Computed values

HISS run on HgZn3O4 [Pmn21], Au substituting for Hg, 1 in 4 finished: calculated widest gap near the Fermi level = 1.608 eV, calculated gap between filled and empty levels = 1.608 eV, net spin moment of the cell = 1 μB, largest spin moment on one atom = 0.421 μB
PBEsol run on monoclinic KNaLi2Ti2Cr2Se8 [C2/m, No. 12] finished: magnetic moment = 0.50 μB/atom
PBEsol run on rock salt InAs [Fm-3m, No. 225], Hf substitutional on In (Hf_In), sublattice concentration 1/16 (remark: doubtful) finished: substitution energy = -1.36 eV
r2SCAN run on monoclinic Hf2S3 [C2/m, No. 12], (010) surface plane, thickness t = 5.3 Å finished: work function = 4.30 eV
r2SCAN run on rhombohedral Ga5PAs3Sb [R3m, No. 160], (11-20) surface plane, thickness t = 4.0 Å finished: ionization potential = 5.44 eV
HSEsol run on NiAuSnSb, (11-20) surface slab, ca. 10 Å thick, in the ordered crystal's own setting, outermost Sn sites occupied by Ge finished: calculated band gap = 0.00 eV
HSE06 run on CuGa2AsTe2 [I-4m2], (100) surface, 10.4 Å film finished: electron affinity = 3.90 eV
WC run on orthorhombic Hf6CN5 [Cmmm, No. 65], (010) surface plane, thickness t = 20.4 Å (remark: doubtful: it includes the strain energy of another functional's geometry) finished: surface energy = 1.64 J/m2
N12 run on hexagonal TiPdAl [P63/mmc, No. 194], neutral missing Al atom (v_Al), 36 atoms/cell finished: density of states within about 0.4 eV of the Fermi level = 0.728 states/eV per atom
r2SCAN+SOC run on monoclinic Au2Pd3Sn2 [C2/m, No. 12], (001) surface plane, thickness t = 13.1 Å finished: surface energy = 0.87 J/m2
BEEF-vdW run on rhombohedral Ba2ZnAl [R3m, No. 160], (11-20) surface plane, thickness t = 6.7 Å finished: work function = 2.84 eV
LDA run on trigonal La2AgIn3 [P3m1, No. 156], (11-20) surface plane, thickness t = 9.8 Å finished: work function = 3.86 eV
r2SCAN+D3(BJ) run on Y2Sc3InN6 [P2/m], O substituting for N (next to 4 Sc and 2 Y), 1 in 12 finished: substitution energy = -2.72 eV
HSE06 run on trigonal YScSb2 [P-3m1, No. 164], neutral missing Sc atom (v_Sc), 36-atom supercell, elemental reference states (remark: doubtful: it includes the strain energy of another functional's geometry) finished: formation energy = 4.76 eV
PBEsol run on CaMnIn4Se8 [R3m], Ga substituting for In (6-fold site), 1 in 8 (remark: doubtful) finished: substitution energy = 0.26 eV
HSE06 run on InBi, (010) surface slab, ca. 8 Å thick, in the ordered crystal's own setting, outermost In sites occupied by Ga finished: work function = 4.21 eV
r2SCAN run on FeCoNiAl [F-43m] finished: lattice constant a = 5.718 Å
r2SCAN run on tetragonal Sc3ZrPd12 [P4/mmm, No. 123], Ta substitutional on Sc (Ta_Sc) (site 2 of 2), sublattice concentration 1/6 finished: lattice constant a = 3.972 Å, lattice constant c = 15.90 Å, mean distance from the doped site to its 12 nearest neighbours = 2.777 Å, change in volume per atom = -0.532 %
SevenNet-0 (machine-learned potential) run on monoclinic MnCoFe6Pt2Ni6 [Cm, No. 8] finished: volume = 11.8 Å³/atom
r2SCAN run on trigonal Cu2HfP2 [P-3m1, No. 164], (0001) surface plane, thickness t = 12.1 Å finished: mean distance to the nearest neighbour = 2.329 Å, distance between the film's outermost nuclei = 9.838 Å, shortest distance between two atoms = 2.197 Å
HSE06 run on tetragonal Pb2FeTaO6 [I4/m, No. 87] (remark: not the ground state) finished: volume = 12.7 Å³/atom
r2SCAN run on monoclinic CaTiF6 [C2/m, No. 12], (100) surface plane, thickness t = 4.1 Å finished: surface energy = 0.39 J/m2
PBEsol run on orthorhombic Pt3Si, Co substitutional on Pt (Co_Pt) (site 2 of 2), sublattice concentration 1/24 finished: density of states within about 0.4 eV of the Fermi level = 0.386 states/eV per atom, spin polarisation near the Fermi level = -11.69 %, net spin moment of the cell = 0.521 μB, largest spin moment on one atom = 0.621 μB
r2SCAN run on triclinic Sn2Si5CGe6 [P1, No. 1], neutral missing Ge atom (v_Ge) (site 2 of 6), 28-atom supercell, elemental reference states finished: formation energy = 1.50 eV